{"compound": "periclase (magnesia)", "system": "Na_Mg center, charge 0, spin 1/2, about Cs symmetry, nucleus: O with 6 Mg at 2.09 to 2.13 Å, 2.9 Å from the atom with the most spin, mean of 2 alike", "method": "r²SCAN on HSE06 geometries", "remark": "HSE06, which gave the structure, may spread the hole too far; its structure isn't quite that of the measured centre", "¹⁷O quadrupole coupling constant [MHz]": -0.66, "Voronoi atomic spin population ρ [electrons]": 0.037}
{"compound": "the reaction Si3H8* → SiH3SiH2SiH2* + H* on Si-terminated HfSi(210) (axes b < c < a)", "method": "optB88-vdW//rev-vdW-DF2", "remark": "not checked against measurements; an adsorbate has partly split", "surface reaction energy ΔE, each adsorbate in its own cell [eV]": -0.28}
{"compound": "sapphire (aluminium oxide)", "system": "Mo_Al center, charge 0, spin 3/2, about C3 symmetry, nucleus: Al with 6 O at 1.84 to 1.97 Å, 2.84 Å from the atom with the most spin, mean of 3 alike", "method": "r²SCAN on HSE06 geometries", "remark": "the isotropic part lacks core polarization", "isotropic hyperfine parameter a for ²⁷Al [MHz]": 3.11, "²⁷Al anisotropic hyperfine constant b (A∥ = a + 2b) [MHz]": 0.69}
{"compound": "amorphous ternary oxide containing gallium and zinc in a mole ratio of 2 to 1", "system": "Ga atom (bonded to 4 O at 1.83 to 1.86 Å), defect-free, quenched sample 4", "method": "r²SCAN with semicore states", "remark": "such values missed their lab check; a learned potential made the glass", "⁷¹Ga quadrupole coupling constant (C_Q) [MHz]": -13.9}
{"compound": "α-cristobalite SiO2(101) with 4.9 single silanols per nm²", "system": "reaction O-AlMe2* + H2 → O-AlHMe* + CH4 (co-reactant's ligand exchange; following O-H* + AlMe3 → O-AlMe2* + CH4; the grafted Al is bonded to one O and one OH of the surface), 1.63 nm² cell", "method": "HSE06-D3(BJ)//r²SCAN+rVV10 with a ωB97M-V cluster correction", "remark": "not checked against measurements; includes a rearrangement after desorption", "energy required to desorb the gaseous product [eV]": -0.49}
{"compound": "thermal ALD of Mo on Mo(111) using bis(ethylbenzene)molybdenum followed by O2", "system": "doses: 10 Pa for 2 s then 100 Pa for 10 s, with 5 s purges, PhEt: ethylbenzene", "method": "a mean-field microkinetic model on optB88-vdW//rev-vdW-DF2 (worse than guessing on published processes)", "remark": "this model missed its lab check; the growth of metal is probably false, as such processes give oxides; the precursor already loosens a ligand as it lands; the model has no sink for the precursor's carbon, so any that stays limits growth; no sign that the precursor is stable; saturation is unsure, as dense layers rebuild the surface; near this end, growth that counts as self-limited may still rise with the dose", "ALD window upper limit (scan range 50–400 °C) [°C]": 400}
{"compound": "amorphous 1:1:2 indium-gallium-zinc oxide", "system": "Ga atom (bonded to 4 O; 3.87 Å from the defect) at interstitial H (charge -1; as a hydroxyl; nearest metals Ga at 2.3 Å, Zn at 2.4 Å, In at 3.0 Å, Ga at 3.1 Å and In at 3.1 Å)", "method": "HSE06 on r²SCAN geometries", "remark": "such values missed their lab check; a learned potential made the glass; it may ionize in a larger cell; metals trap two of the electrons, and in HSE06 such forms are almost never as stable as charge +1", "⁷¹Ga quadrupole coupling constant (C_Q) [MHz]": 9.3}
{"compound": "the reaction Ti(CH3CH(CH3)O)2* + H* → Ti(CH3CH(CH3)O)* + CH3CH(CH3)OH* on Si/Ti-terminated C54-TiSi2(131) (axes a < b < c)", "method": "RPBE//rev-vdW-DF2", "remark": "no saddle was found on the path", "barrier along the proposed path, relative to the separately adsorbed reactants [eV]": 1.98}
{"compound": "o-hafnium dioxide", "space_group": "Pca21, orthorhombic", "system": "W_Hf center, charge -2, spin 1, about C1 symmetry, nucleus: Hf with 7 O at 2.06 to 2.21 Å, 3.45 Å from the atom with the most spin", "method": "r²SCAN on HSE06 geometries", "remark": "this charge is never the stable one; the electron may be partly the host's own", "Voronoi atomic spin population ρ [electrons]": 0.004}
{"compound": "amorphous 4:1:1 indium-gallium-zinc oxide", "system": "In atom (bonded to 6 O at 2.12 to 2.28 Å) (the lower in coupling of 2 such), defect-free, quenched sample 6", "method": "LAK on r²SCAN geometries", "remark": "such values missed their lab check, which had only other elements; a learned potential made the glass", "¹¹⁵In NMR quadrupolar coupling parameter C_Q [MHz]": 142}
{"compound": "InP", "space_group": "P63mc", "system": "wurtzite structure, in shear on (0001) along [2-1-10], other stresses relaxed", "method": "HSE06 on r²SCAN geometries", "remark": "on a coarse k-mesh that may miss the band edges", "band gap at the r2SCAN maximum stress [eV]": 0.67}
{"compound": "additional rhodium atom in an amorphous Si-rich SiN:H matrix with 13 atomic percent hydrogen", "system": "Fermi level at mid-gap", "method": "r²SCAN+rVV10 on r²SCAN geometries", "remark": "not checked against measurements; the glass is a bond-switching model; no lower charge was tried", "lowest-energy charge state [e]": -1}
{"compound": "hydroxylated (-111) surface of monoclinic ZrO2 with 4.5 bridging OH groups per nm²", "system": "surface Zr atom (bonded to 6 O, and to N of the adsorbate; 1.3 Å below the adsorbate-free surface's top heavy atom) beside the adsorbed product of the step O-H* + O-Hf(NEtMe)3* → (O)2Hf(NEtMe)2* + HNEtMe (earlier: Hf(NEtMe)4 binds at O-H and loses NEtMe as HNEtMe), coverage 0.75 per nm²", "method": "PBEsol ΔSCF on r²SCAN+rVV10 geometries", "remark": "its lab check passed, but had no case like this; the product may have lower forms; less sure for a transition metal in a compound", "Zr 3d5/2 CLS relative to the substrate component [eV]": -0.10}
{"compound": "an extra Ag atom in amorphous Ga2O3", "system": "charge +1, mean over cells", "method": "DFT (r2SCAN)", "remark": "a learned potential made the glass", "Bader charge of Ag in the initial state of the migration [e]": 0.66, "total spin moment at the initial state (IS) of the hop [Bohr magnetons]": 0.0, "nearest-neighbor distance of Ag in the initial state of migration [angstrom]": 2.23, "glass strain energy at the initial minimum of the migration path [eV]": 0.45}
{"compound": "antiferrodistortive strontium titanium oxide", "system": "Co_Ti center, charge 0, spin 1/2, about C1 symmetry, nucleus: Ti with 6 O at 1.89 to 2.04 Å, 3.89 Å from the atom with the most spin", "method": "r²SCAN on HSE06 geometries", "remark": "some of the distortion may be the host's own", "Voronoi atomic spin population ρ [electrons]": -0.002}
{"compound": "non-polar orthorhombic (Pbcn) HfO2 with La on 12.5% of the cation sites and compensating vacancies on 3.12% of the O sites, with the dopants clustered on neighbouring sites", "system": "stress-free, Hf28La4O62 cell", "method": "r²SCAN+rVV10", "remark": "not checked against measurements", "pseudocubic lattice parameter, shortest axis [angstrom]": 5.011, "length of the middle pseudocubic axis [angstrom]": 5.224, "longest edge of the pseudocubic cell [angstrom]": 5.649}
{"compound": "amorphous In-Zn oxide (In:Zn = 1:1)", "system": "O atom (bonded to 2 In and 2 Zn; 3.62 Å from the defect) at an O vacancy with one H 4.1 Å away (charge -1; as H on metal; the missing O was bonded to 2 In and 2 Zn; the metals nearest to the vacant site are Zn at 1.6 Å, In at 1.8 Å, In at 2.5 Å, In at 3.1 Å and Zn at 3.3 Å)", "method": "DFT (r2SCAN)", "remark": "such values missed their lab check; a learned potential made the glass; metals trap two of the electrons, and in HSE06 such forms are almost never as stable as charge +1", "¹⁷O quadrupole coupling C_Q (eQV_zz/h) [MHz]": 1.84, "ηQ": 0.56}
{"compound": "Os (osmium)", "space_group": "P63/mmc, hexagonal", "system": "Ag_Os center", "method": "DFT (r2SCAN)", "Ag Bader charge [e]": 0.00, "magnetic moment on the Ag atom [Bohr magnetons]": 0, "V_rel [Å³]": 2.3, "d_min(Ag-Os) [angstrom]": 2.72}
{"compound": "complex of added H and an O dangling bond (two Hf nearest neighbors) in the vicinity of the a-HfO2/single-layer MoS2 interface", "system": "1.4 Å into the amorphous HfO2 from interface 2", "method": "r²SCAN+rVV10", "remark": "one site in one model; a lower structure may be missing; not checked against measurements", "binding energy (positive if bound) relative to interstitial H 5.4 Å into the amorphous HfO2 (Fermi level at the VBM of monolayer MoS2) [eV]": 0.73, "binding energy (positive if bound) relative to interstitial H 5.4 Å into the amorphous HfO2 (Fermi level at mid-gap of monolayer MoS2) [eV]": 0.80, "binding energy (positive if bound) relative to interstitial H 5.4 Å into the amorphous HfO2 (Fermi level at the CBM of monolayer MoS2) [eV]": 0.80}
{"compound": "an O vacancy near the interface of SiO2 on the polar faces of 4H-SiC (model 3)", "system": "2.3 Å into the amorphous SiO2 from interface 2, the C face, (000-1), of 4H-SiC against SiO2, at a site bonded to 2 Si", "method": "HISS", "remark": "one site in one model; the same calculation in HSE06 missed its lab check", "defect effective U parameter centered on charge state +1 [eV]": -0.65}
{"compound": "amorphous 1:4:1 indium-gallium-zinc oxide", "system": "O atom (bonded to 1 In, 1 Ga and 1 Zn at 1.83 to 2.09 Å), defect-free, quenched sample 5", "method": "r²SCAN with semicore states", "remark": "such values missed their lab check; a learned potential made the glass", "¹⁷O quadrupole coupling C_Q (eQV_zz/h) [MHz]": 5.19}
{"compound": "GaN (10-10) face with all top gallium sites singly occupied by NH2 and all top nitrogen sites singly occupied by hydrogen", "system": "surface N atom (bonded to 3 Ga, and to Ga of the adsorbate; 1.7 Å below the adsorbate-free surface's top heavy atom) beside the adsorbed product of the step N-GaMe2* + NH3 → N-GaMe(NH2)* + CH4 (earlier: GaMe3 binds at N-H and loses Me as CH4), coverage 1.01 per nm²", "method": "PBEsol ΔSCF on r²SCAN+rVV10 geometries", "remark": "its lab check passed, but had no case like this; the product may have lower forms", "N 1s core-level binding energy (CLBE, from the surface's pre-adsorption vacuum level, aligned to one measured peak) [eV]": 401.30, "N 1s CLS relative to the substrate component [eV]": 0.06}
{"compound": "B diffusion along the coincidence interface of Rh(111) with TiN(001)", "system": "matched at 16:11 surface cells, rotated by 4.3°, TiN strained by 2.4% and -0.8%", "method": "DFT-PBEsol", "remark": "the same calculation in r2SCAN missed its lab check; an idealized interface", "energy of substitutional B relative to the lowest-energy B configuration there [eV]": 1.38, "ΔE(B_i) relative to the most stable B state there [eV]": 0.00}
{"compound": "aqueous cleavage of the Si-O bond of SiF3-OAl(OH)3⁻ (a cluster model of a silicate of Al) by HF with H3O⁺", "system": "3 further explicit waters, etchant at 1 mol/L, its parts already together, associative path", "method": "ωB97M-V/C-PCM//B3LYP-D4", "remark": "this method missed its lab check; in ωB97M-V/SMD it lies below a neighboring minimum, so is no barrier from that side; includes the metal's uptake of water; the metal may hold too few waters; forms with a further bridge, which can be much lower, were left out", "free energy of the H-transfer transition state TS4 relative to the isolated reactants at 25 °C [kJ mol⁻¹]": -64.9}
{"compound": "CH3OH adsorbed on Ir(111) precovered with 2.5 Me-amd per nm²", "system": "1.61 nm² cell, Me-amd: N,N'-dimethylacetamidinate", "method": "rev-vdW-DF2", "maximum C–H bond distance in the adsorbate [angstrom]": 1.11, "internal C-O bond length of the adsorbate [angstrom]": 1.42, "internal O-H bond length of the adsorbate [angstrom]": 0.99}
{"compound": "amorphous SiO2 capped with amorphous Al2O3", "system": "O vacancy with added 2 H (charge +2; 3.0 Å into the amorphous Al2O3 from the interface; nearest its centre are H at 1.4 Å, O at 1.9 Å and Al at 2.0 Å) in a stack", "method": "PBEsol on HSE06 geometries", "remark": "atoms' shifts narrowly missed their lab check; one small model of the interface", "initial-state contribution to the defect-induced O 1s binding-energy shift of an atom 1.9 Å from the defect's center [eV]": 1.41, "initial-state contribution to the defect-induced Al 2p binding-energy shift of an atom 2.0 Å from the defect's center [eV]": 1.53, "initial-state contribution to the defect-induced O 1s binding-energy shift of an atom 2.0 Å from the defect's center [eV]": 2.04, "initial-state contribution to the defect-induced Al 2p binding-energy shift of an atom 2.2 Å from the defect's center [eV]": 2.11, "initial-state contribution to the defect-induced O 1s binding-energy shift of an atom 2.3 Å from the defect's center [eV]": 3.88, "initial-state contribution to the defect-induced Al 2p binding-energy shift of an atom 2.6 Å from the defect's center [eV]": 1.46}
{"compound": "zinc-blende BP", "space_group": "F-43m", "system": "interstitial N, charge -1, no free-carrier scattering, 1e20 defects/cm³", "method": "r²SCAN + T-matrix and Boltzmann transport", "remark": "this method missed its lab check on dopants that give free carriers; rough, as an atom is too loosely held to be harmonic", "mean phonon scattering rate at 1.5 THz due solely to defect-induced IFC changes [ns⁻¹]": 0.020, "mean phonon scattering rate at 2 THz due solely to defect-induced IFC changes [ns⁻¹]": 0.073, "mean phonon scattering rate at 3 THz due solely to defect-induced IFC changes [ns⁻¹]": 0.69, "mean phonon scattering rate at 4 THz due solely to defect-induced IFC changes [ns⁻¹]": 19, "mean phonon scattering rate at 6 THz due solely to defect-induced IFC changes [ns⁻¹]": 39, "mean phonon scattering rate at 8 THz due solely to defect-induced IFC changes [ns⁻¹]": 78}
{"compound": "Ta diffusion along the (11-22)[1-100] symmetric tilt grain boundary in hcp Ru", "method": "DFT (r2SCAN)", "remark": "this method missed its lab check", "Ta–V pair migration energy along [1-100] (Ru sites) [eV]": 2.12, "Ta–V pair migration energy along [11-2-3] (Ru sites) [eV]": 1.58}
{"compound": "Al3Hf", "space_group": "I4/mmm, tetragonal", "system": "freestanding [001]-oriented nanowire, 0.77 nm in diameter,, D022 structure, 24 atoms per repeat, as Al18Hf6, 300 K, current along the wire", "method": "PBEsol on rescaled r²SCAN geometries", "remark": "not checked against measurements; partly reconstructed from the ideal cut; functionals differ widely on its moments; its moments gain little, and may vanish with more k-points; very sensitive to the Fermi level", "ballistic Landauer conductance [G₀]": 3.01, "specific ballistic conductance Gb/A [×10¹⁵ S/m²]": 0.507, "ratio of ballistic conductance per cross-sectional area to that of the bulk": 1.07, "bulk-normalized conductivity (CRTA, same τ as bulk)": 0.447}
{"compound": "amorphous Si2N2O surface with 1.7 NH2/nm², 3.4 OH/nm² and 3.4 NH/nm²", "system": "etch step (*NH)(*O)SiF2 + HF(g) + H2O(g) → (*NH)SiF3 + *OH + H2O(g) (HF breaking the Si-O back bond, with H2O as the proton's relay; once the site has reacted with 1 HF), at the Si that starts bonded to F at 1.58, F at 1.60, O at 1.62 and N at 1.68 Å, whose 1.62 Å bond breaks, 1.18 nm² cell", "method": "HSE06-D3(BJ)//r²SCAN+rVV10", "remark": "one patch of a glass that a learned potential made; one site of one small amorphous model; the surface is metastable, as it has a lower form", "theoretical HOMO–LUMO gap of the thin slab before the step, including surface states [eV]": 5.13, "vacuum-aligned HOMO level of the starting slab [eV]": -6.18, "E_LUMO − E_vac of the slab before reaction [eV]": -1.05}
{"compound": "V_O–H complex near the o-Hf0.5Zr0.5O2(100)/a-SiO2 interface", "system": "5.7 Å into the amorphous SiO2 from interface 1", "method": "DFT (r2SCAN)", "remark": "one site in one model; includes a wider rearrangement of the stack; the passivant doesn't stay bonded at the defect; not checked against measurements", "binding energy (positive if bound) relative to interstitial H 2.8 Å into the amorphous SiO2 (Fermi level at the VBM of orthorhombic Hf0.5Zr0.5O2) [eV]": -1.14}
{"compound": "amorphous In-Ga-Zn oxide (In:Ga:Zn = 2:1:3)", "system": "O atom (neighbours Ga at 1.86 Å (which has 4 O), Zn at 1.96 Å (4 O), Zn at 2.05 Å (4 O), In at 2.26 Å (6 O)), defect-free, quenched sample 3", "method": "LAK ΔSCF on r²SCAN geometries", "remark": "not checked against measurements; a learned potential made the glass", "O 1s XPS binding energy shift vs. the mean over O atoms in the defect-free film [eV]": 0.60}